Within r2SCAN with HSE06 band edges, Sn substituting for S (SnS) in zinc-blende ZnS [F-43m, no. 216] (with the pure elements as reservoirs) (remark: not checked against measurements) is found to have a formation energy with the Fermi level at midgap of 4.95 eV and a q minimizing the formation energy E_f(q) at EF = Eg/2 above the VBM of 0.00 e.
Within optB88-vdW//rev-vdW-DF2, AlH(CH3) adsorbed on Al/Rh-terminated RhAl(110) precovered with 15.8 Al per nm² (1.01 nm² cell) (remark: the same calculation in rev-vdW-DF2 missed its lab check on clean surfaces; the surface itself rearranges; an adsorbed state may be short-lived) is found to have a formation energy using bulk aluminum and the gas-phase CH4 molecule as references of -0.11 eV.
The recoil ejection of HfF from the surface of clean amorphous HfO2 after replacing O with 2 F at 2.5 nm⁻² (kick along the outward normal to the group HfF as a whole with ligands that it shared with its neighbours, which has 3 Hf-O, 3 Hf-F and 1 F-Hf bonds to the surface and whose Hf lies 2.83 Å below the highest atom, 1.19 nm² cell at 0 K, one trajectory after a recoil of 17.96 eV) was studied in r2SCAN molecular dynamics (remark: may be off, as the trajectory didn't conserve energy well; a learned potential made the glass), where its potential energy gain after 151.44 fs equals 13.28 eV, its potential energy gain after 198.04 fs equals 12.57 eV, its potential energy gain after 262.64 fs equals 13.89 eV, its potential energy gain after 310.01 fs equals 13.35 eV and its potential energy gain after 361.48 fs equals 12.12 eV.
Within ωB97M-V/SMD//B3LYP-D4, Ga–N bond cleavage in Ga(NH2)2(NH3)-NHGa(NH2)2(NH3) (a cluster model of GaN) by H3PO4 in aqueous solution (3 further explicit waters, etchant at 1 mol/L, a path on which the metal first binds the new group) (remark: this method missed its lab check; the change with temperature is unreliable; the metal has fewer neighbors than in many solids, so may react far more easily than its film; the metal may hold too few waters; ωB97M-V's barriers on metals are below measured ones; forms with a further bridge, which can be much lower, were left out) is found to have a Gibbs free energy barrier at 80 °C (largest rise from the reactants or any preceding minimum) of 42.0 kJ mol⁻¹, a lg(k/s⁻¹) per bond from Eyring theory at 80 °C and c(etchant) = 1 mol/L of 6.6, a Gibbs free energy barrier at 160 °C (largest rise from the reactants or any preceding minimum) of 42.2 kJ mol⁻¹ and a lg(k/s⁻¹) per bond from Eyring theory at 160 °C and c(etchant) = 1 mol/L of 7.9.
A surface Mg atom (bonded to 4 O, and to 2 F of the adsorbate; level with the adsorbate-free surface's top heavy atom; one of 2 alike) beside reacted hexafluorobutadiene (split into C4F5 (on Mg and O) and F (on Mg)) on bare MgO(100) surface (coverage 0.71 per nm²) was studied in HSE06 ΔSCF on r2SCAN+rVV10 geometries (remark: its lab check passed, but had no case like this; other products may be lower), where its Mg 2p3/2 binding energy shift relative to the substrate peak equals 1.12 eV.
Si3H8* dissociation to SiH3SiH2* and SiH3* on the Si-terminated CoSi2(111) surface at a precoverage of 5.4 Co nm⁻² (1.12 nm² cell) was studied in RPBE//rev-vdW-DF2 (remark: a pose with a barely broken bond is lower; an adsorbed state may be short-lived; it may split as it lands; the program warned about an electronic state; the path may rise further; only an estimate, as no saddle converged), where its energy barrier for the surface reaction from the adsorbed initial state equals 0.44 eV.
Cd on Zr's site in ZrSi2 [Cmcm] (rich limits set by the pure elements or spontaneous vacancies, ignoring other compounds) was studied in r2SCAN (remark: not checked against measurements), where its Cd impurity formation energy in the Zr-rich limit, referenced to bulk Cd equals 4.35 eV and its Cd impurity formation energy in the Si-rich limit, referenced to bulk Cd equals 2.77 eV.
interstitially incorporated Na in amorphous HfAl2O5 (charge +1, mean over cells) was studied in r2SCAN (remark: a learned potential made the glass), where its Q_Bader(Na) at the initial minimum of the migration path equals 0.88 e, its initial-state total magnetic moment for migration equals 0.0 μB, its nearest-neighbour distance of Na in the initial state of migration equals 2.25 Å and its deformation energy of the glass, initial site of the hop equals -0.29 eV.
Within r2SCAN, an In atom (neighbours O at 2.04, 2.12, 2.14 and 2.36 Å; H at 1.81 Å; nearest metal In at 3.09 Å; 1.81 Å from the defect) at an O vacancy holding one H (charge +1; as H on metal; the missing O was bonded to 3 In; nearest metals In at 2.0 Å, In at 2.3 Å, In at 2.4 Å, In at 3.1 Å and In at 3.2 Å) in a-In-Zn-O (cation ratio In:Zn = 2:1) (remark: such values missed their lab check, which had only other elements; a learned potential made the glass; the structure isn't a minimum in HSE06) is found to have a ¹¹⁵In quadrupolar coupling constant C_Q of -181 MHz and a quadrupolar asymmetry of 0.63.
An In atom (with a share of the trapped electrons; neighbours O at 2.20, 2.26, 2.28, 2.40 and 2.59 Å; nearest metal In at 2.90 Å; 2.02 Å from the defect) at an O vacancy (charge 0; the missing O was bonded to 4 In; nearest metals In at 2.0 Å, In at 2.1 Å, In at 2.2 Å, In at 2.6 Å and Ga at 3.5 Å) in a-In–Ga–Zn–O with cation ratio In:Ga:Zn = 3:1:2 was studied in r2SCAN (remark: not checked against measurements; a learned potential made the glass; includes a lasting rearrangement of the glass; with the core hole its sign may differ), where its ΔEB(In 1s, initial state) with respect to the pristine-film In average equals 0.58 eV and its initial-state ΔBE(In 1s) vs. the same atom without the defect equals 0.53 eV.
the gas-phase formation of WOF2I2 and HF from WOF3I and HI by protonolysis was studied in ωB97X-D3(BJ), where its ΔrS(298 K, 1 bar) equals -11.2 J/(mol K) and its change in zero-point energy on reaction equals 5.7 kJ mol⁻¹.
Within PBEsol on r2SCAN+rVV10 geometries, a shorted FeCAP made of (001)-oriented Pca21 Hf0.5Zr0.5O2 and Mo(110) electrodes (8 cation planes thick, ordered alloy, bcc Mo strained to fit the film, abrupt single-domain model, polarization counted from cubic fluorite, with Zn in place of all the outermost cations and 1 O removed for each outermost cation at its top interface, at the top electrode) (remark: the same calculation in r2SCAN+rVV10 missed its lab check; includes any change in the interface's bonding) is found to have an n-type Schottky barrier for P away from the electrode relative to P toward it of 0.65 eV.
Within CCSD(T)//ωB97X-D3(BJ), the gas-phase formation of Mo(OH)3F3 and HF from Mo(OH)2F4 and H2O by protonolysis (remark: the same calculation in ωB97M-V missed its lab check on activation energies; its basis overbinds saddles with such heavy atoms, so the barrier is probably too low) is found to have a singlet TS enthalpy relative to isolated reactants (T = 298 K) of 36.7 kJ mol⁻¹.
Within HSE06 on r2SCAN geometries, an H atom (neighbours Ga at 1.54 Å (which has 3 O), In at 2.02 Å (6 O); nearest O at 2.27 and 2.38 Å) at an O vacancy with one H 3.2 Å away (charge -1; as H on metal; the missing O was bonded to 1 In and 2 Ga; the metals nearest to the vacant site are In at 1.7 Å, Ga at 1.7 Å, Ga at 2.2 Å, Ga at 2.6 Å and Ga at 3.5 Å) in a-In-Ga-O (cation ratio In:Ga = 1:1) (remark: such values missed their lab check, which had only other elements; a learned potential made the glass; metals trap two of the electrons, and in HSE06 such forms are almost never as stable as charge +1; includes a lasting rearrangement of the glass) is found to have a ²H quadrupolar coupling constant (C_Q) of 0.094 MHz and a quadrupolar asymmetry of 0.21.
Within r2SCAN, migration of the Ir interstitial in trigonal diniobium nitride [P-31m, no. 162] (remark: not checked against measurements; a lower, disordered structure isn't counted) is found to have a migration barrier within the (001) plane of 0.70 eV, a barrier to long-range 3D migration of 1.72 eV and a formation energy of the highest transition state for Ir migration, referenced to bulk Ir of 6.57 eV.
Within r2SCAN with half a core hole, an O atom (neighbours Zn at 1.99 Å (which has 4 O), Zn at 2.01 Å (4 O), Zn at 2.01 Å (4 O), In at 2.08 Å (4 O); 2.63 Å from the defect) at an O vacancy (charge 0; the missing O was bonded to 2 In and 1 Zn; nearest metals In at 1.6 Å, Zn at 1.6 Å, In at 2.1 Å, Zn at 2.9 Å and Zn at 3.2 Å) in a-In-Zn-O (cation ratio In:Zn = 1:2) (1 eV broadening, energy scale calibrated to ZnO's measured peak) (remark: such values missed their lab check; a learned potential made the glass) is found to have an O K-edge absorption onset at a cross section of 0.25 Mb of 530.79 eV, a spectral centroid Ec of the oxygen K-edge absorption in the range 528 to 548 eV of 538.65 eV and a X-ray energy at which the O K-edge absorption has its only peak of 537.3 eV.
SiH3(NMe2) adsorbed on bare TaC(100) (coverage 0.78 per nm², intact) was studied in vdW-DF2 (remark: the same calculation in r2SCAN+rVV10 missed its lab check), where its adsorbate binding energy Eb (more negative = stronger binding) equals -1.02 eV.
Li-Ti codoped zincblende GaN with 2.08% and 4.17% of the cations replaced, respectively (stress-free, one quasi-random Ga45Ti2LiN48 cell) was studied in HSE06 on r2SCAN+rVV10 geometries (remark: not checked against measurements), where its E_VBM − E_VBM(wurtzite), aligned at the anions equals -0.04 eV and its CBO with respect to the wurtzite phase (anion-aligned, positive if higher than in wurtzite) equals -0.21 eV.
Within ωB97M-V/SMD//B3LYP-D4, Al–N bond cleavage in Al(NH2)2(NH3)-NHAl(NH2)2(NH3) (a cluster model of AlN) by F⁻ in aqueous solution (3 further explicit waters, etchant at 1 mol/L, an alternative to the lowest path found, a path on which the metal first binds the new group) (remark: this method missed its lab check; the metal has fewer neighbors than in many solids, so may react far more easily than its film; the metal may hold too few waters; ωB97M-V's barriers on metals are below measured ones; forms with a further bridge, which can be much lower, were left out) is found to have a Gibbs free energy barrier at 25 °C (largest rise from the reactants or any preceding minimum) of 63.2 kJ mol⁻¹.
the gas-phase reaction SnCl2 + HN(CH3)2 → Sn(N(CH3)2)Cl + HCl was studied in collision-limit rate theory on ωB97M-V//ωB97X-D3(BJ) (remark: this method missed its lab check on rates; no saddle was found, and the real rate may be far lower), where its upper bound on log10(k∞/cm³ molecule⁻¹ s⁻¹) at 100 °C equals -20.9, its upper bound on log10(k∞/cm³ molecule⁻¹ s⁻¹) at 200 °C equals -18.7, its upper bound on log10(k∞/cm³ molecule⁻¹ s⁻¹) at 300 °C equals -17.2 and its upper bound on log10(k∞/cm³ molecule⁻¹ s⁻¹) at 400 °C equals -16.2.
Within HSE06 on r2SCAN geometries, an O atom (bonded to 1 In and 2 Ga; 3.19 Å from the defect) at an O vacancy holding two H (charge +2; as one H on metal and a hydroxyl; the missing O was bonded to 2 In and 2 Ga; nearest metals Ga at 1.9 Å, Ga at 2.4 Å, In at 2.5 Å, In at 3.0 Å and In at 3.4 Å) in a-In–Ga–Zn–O with cation ratio In:Ga:Zn = 2:3:1 (remark: such values missed their lab check; a learned potential made the glass) is found to have a ¹⁷O quadrupole coupling constant (C_Q) of 6.18 MHz.
The Be–F complex (BeGa–FN) in gallium nitride (net spin 1 μB at charge 0 and 0 μB at charge -1) was studied in HSE06 (remark: one charge is never the lowest (negative U); such values missed their lab check), where its Franck–Condon relaxation energy in charge state 0 after a vertical transition from charge state -1 equals 1.13 eV, its Huang-Rhys parameter for charge state 0, from the relaxed geometry of charge state -1 equals 44, its effective phonon energy at charge 0, 0/-1 configuration coordinate equals 23 meV, its Franck–Condon relaxation energy in charge state -1 after a vertical transition from charge state 0 equals 0.98 eV, its Huang-Rhys parameter for charge state -1, from the relaxed geometry of charge state 0 equals 31 and its effective phonon energy at charge -1, 0/-1 configuration coordinate equals 28 meV.
Within r2SCAN, an O atom (bonded to 2 In and 1 Ga; to 2 In and 2 Ga without the defect; 3.29 Å from the defect) at interstitial H (charge -1; as a hydroxyl; nearest metals Ga at 2.4 Å, In at 2.7 Å, In at 2.8 Å, Ga at 2.8 Å and In at 3.0 Å) in a-In-Ga-O (cation ratio In:Ga = 2:1) (remark: such values missed their lab check; a learned potential made the glass; it may ionize in a larger cell; metals trap two of the electrons, and in HSE06 such forms are almost never as stable as charge +1) is found to have a ¹⁷O quadrupole coupling constant (C_Q) of 6.25 MHz and a quadrupolar asymmetry of 0.31.
Within r2SCAN+rVV10//rev-vdW-DF2, the loss of one H atom from adsorbed CH2N to the Pt(111) surface, leaving HCN* and H* (remark: not checked against measurements) is found to have an energy change of the surface reaction, each species adsorbed on its own of 0.23 eV.